Simulation summary

| formula | space group | method | formation energy [eV/atom] |
|---|---|---|---|
| CaVIrGe2 | I-4m2 | SevenNet-l3i5 (machine-learned potential) | -0.50 |